## HfS2 (P-3m1) with 2.08% V substitution for Hf (3.1×10²⁰ cm⁻³), non-SOC calculation, bulk layered phase, ordered array of charge-neutral dopants, undoped lattice constants from r2SCAN+rVV10
TASK on r²SCAN+rVV10 geometries results
remark: not checked against measurements
calculated intrinsic band gap of the host material: 1.941 eV

## substitutionally Ti-doped Zn2SnO4 (P4122) (12.5% of Sn sites, 1.5×10²¹ cm⁻³), periodic neutral impurities, r2SCAN lattice of the undoped host, spin-orbit coupling neglected
TASK on r²SCAN geometries results
remark: not checked against measurements
calculated intrinsic band gap of the host material: 2.892 eV

## heavily Mn-doped In2O3 (Ia-3) with 3.12% substitution on the In sublattice (9.5×10²⁰ cm⁻³), neutral dopant in a periodic supercell, site coordinated by 6 O, undoped r2SCAN lattice parameters, site symmetry 2, without SOC
r2SCAN results
remark: not checked against measurements
calculated intrinsic band gap of the host material: 1.647 eV

## BAs (F-43m) with C on 1.56% of the B sites (5.7×10²⁰ cm⁻³), periodic array of neutral dopants, at the undoped r2SCAN lattice, no spin-orbit coupling
TASK on r²SCAN geometries results
remark: not checked against measurements
calculated intrinsic band gap of the host material: 1.579 eV

## InGaZnO4 (R3m) with Tl on 6.25% of the Ga sites (7.7×10²⁰ cm⁻³), crystal with Ga and Zn in separate layers, periodic array of neutral dopants, at the undoped r2SCAN lattice, no spin-orbit coupling
LAK on r²SCAN geometries results
remark: not checked against measurements
calculated intrinsic band gap of the host material: 1.978 eV
calculated eigenvalue gap between occupied and empty bands of the doped system on the k-mesh used: 1.850 eV

## Zr-doped InAs (F-43m, 5.6×10²⁰ cm⁻³, 3.12% of In sites substituted), periodic array of neutral dopants, at the undoped r2SCAN+rVV10 lattice, site symmetry 222, no spin-orbit coupling
r2SCAN results
remark: not checked against measurements
calculated intrinsic band gap of the host material: 0.128 eV